Computed values

a-In-Zn-O (cation ratio In:Zn = 1:3), O atom (bonded to 3 Zn; 3.95 Å from the defect) at interstitial H (charge +1; as a hydroxyl; nearest metals Zn at 2.2 Å, Zn at 2.3 Å, Zn at 2.5 Å, Zn at 2.7 Å and Zn at 2.7 Å) / HSE06 on r²SCAN geometries (remark: such values missed their lab check; a learned potential made the glass) / ¹⁷O quadrupolar coupling constant C_Q 3.66 MHz
amorphous phase of In-Ga-Zn-O with 3:1:1 cation stoichiometry, O atom (bonded to 3 In and 1 Zn; 2.58 Å from the defect) at an O vacancy holding one H (charge +1; as H on metal; the missing O was bonded to 4 In; nearest metals In at 2.1 Å, In at 2.2 Å, In at 2.6 Å, In at 2.6 Å and In at 3.7 Å) / LAK on r²SCAN geometries (remark: such values missed their lab check; a learned potential made the glass) / ¹⁷O quadrupolar coupling constant C_Q 2.54 MHz
amorphous phase of In-Ga-Zn-O with 1:4:1 cation stoichiometry, O atom (bonded to 1 In and 3 Ga; 3.73 Å from the defect) at an O vacancy (charge +2; the missing O was bonded to 3 In and 1 Ga; nearest metals In at 2.4 Å, In at 2.5 Å, In at 2.5 Å, Ga at 2.5 Å and Ga at 3.2 Å) / LAK on r²SCAN geometries (remark: such values missed their lab check; a learned potential made the glass; includes a lasting rearrangement of the glass) / ¹⁷O quadrupolar coupling constant C_Q 1.90 MHz
a-In-Zn-O (cation ratio In:Zn = 2:1), O atom (bonded to 4 In; 3.70 Å from the defect) at an O vacancy holding one H (charge -1; as H on metal; the missing O was bonded to 3 In; nearest metals In at 1.9 Å, In at 2.0 Å, In at 2.7 Å, Zn at 3.0 Å and Zn at 3.1 Å) / LAK on r²SCAN geometries (remark: such values missed their lab check; a learned potential made the glass; it may ionize in a larger cell; metals trap two of the electrons, and in HSE06 such forms are almost never as stable as charge +1) / ¹⁷O quadrupolar coupling constant C_Q 2.21 MHz
amorphous In-Zn oxide (In:Zn = 1:2), O atom (bonded to 2 In and 1 Zn; 1.65 Å from the defect) at interstitial H (charge +1; as a hydroxyl; nearest metals Zn at 2.2 Å, Zn at 2.5 Å, In at 2.6 Å, In at 2.6 Å and In at 2.8 Å) / DFT (r2SCAN) (remark: such values missed their lab check; a learned potential made the glass) / ¹⁷O quadrupolar coupling constant C_Q 3.63 MHz / quadrupolar asymmetry 0.42
amorphous phase of In-Ga-Zn-O with 2:1:3 cation stoichiometry, O atom (bonded to 2 In and 2 Zn; to 2 In and 1 Zn without the defect; 3.02 Å from the defect) at interstitial H (charge -1; as a hydroxyl; nearest metals Zn at 2.5 Å, Zn at 2.5 Å, In at 2.7 Å, Ga at 2.7 Å and Zn at 3.2 Å) / LAK on r²SCAN geometries (remark: such values missed their lab check; a learned potential made the glass; it may ionize in a larger cell; metals trap two of the electrons, and in HSE06 such forms are almost never as stable as charge +1) / ¹⁷O quadrupolar coupling constant C_Q 2.80 MHz
amorphous In-Ga oxide (In:Ga = 1:5), O atom (bonded to 3 Ga at 1.81 to 1.93 Å), defect-free, quenched sample 5 / LAK on r²SCAN geometries (remark: such values missed their lab check; a learned potential made the glass) / ¹⁷O quadrupolar coupling constant C_Q 3.62 MHz
a-Ga-Zn-O (cation ratio Ga:Zn = 2:1), O atom (bonded to 1 Ga and 2 Zn; to 2 Ga and 2 Zn without the defect; 2.13 Å from the defect) at an O vacancy (charge 0; the missing O was bonded to 2 Ga and 2 Zn; nearest metals Zn at 2.1 Å, Ga at 2.2 Å, Ga at 2.2 Å, Zn at 2.3 Å and Ga at 3.5 Å) / DFT (r2SCAN) (remark: such values missed their lab check; a learned potential made the glass; the sign means little, as η is near 1) / ¹⁷O quadrupolar coupling constant C_Q -4.67 MHz / quadrupolar asymmetry 0.98
a-In-Ga-O (cation ratio In:Ga = 1:1), O atom (bonded to 3 In at 2.15 to 2.29 Å), undefected host, quenched structure no. 8 / LAK on r²SCAN geometries (remark: such values missed their lab check; a learned potential made the glass) / ¹⁷O quadrupolar coupling constant C_Q 3.34 MHz
a-Ga-Zn-O (cation ratio Ga:Zn = 1:2), O atom (bonded to 1 Ga and 2 Zn; 3.33 Å from the defect) at an O vacancy (charge +2; the missing O was bonded to 2 Ga and 1 Zn; nearest metals Zn at 2.8 Å, Ga at 2.9 Å, Ga at 3.0 Å, Zn at 3.0 Å and Ga at 3.3 Å) / HSE06 on r²SCAN geometries (remark: such values missed their lab check; a learned potential made the glass; includes a lasting rearrangement of the glass) / ¹⁷O quadrupolar coupling constant C_Q 3.47 MHz
amorphous In-Ga-Zn oxide (In:Ga:Zn = 1:3:6), O atom (bonded to 1 In, 1 Ga and 1 Zn; 3.98 Å from the defect) at an O vacancy with one H 2.3 Å away (charge -1; as H on metal; the missing O was bonded to 1 Ga and 3 Zn; the metals nearest to the vacant site are Ga at 1.5 Å, Zn at 1.7 Å, Zn at 1.7 Å, Zn at 2.6 Å and In at 3.4 Å) / DFT (r2SCAN) (remark: such values missed their lab check; a learned potential made the glass; metals trap two of the electrons, and in HSE06 such forms are almost never as stable as charge +1) / ¹⁷O quadrupolar coupling constant C_Q 3.80 MHz / quadrupolar asymmetry 0.14
a-In-Zn-O (cation ratio In:Zn = 1:1), O atom (bonded to 2 In and 2 Zn; 3.18 Å from the defect) at interstitial H (charge -1; as H on metal; nearest metals Zn at 1.6 Å, Zn at 1.7 Å, In at 3.3 Å, Zn at 3.5 Å and In at 3.6 Å) / LAK on r²SCAN geometries (remark: such values missed their lab check; a learned potential made the glass; usually not the lowest form at this charge) / ¹⁷O quadrupolar coupling constant C_Q 1.26 MHz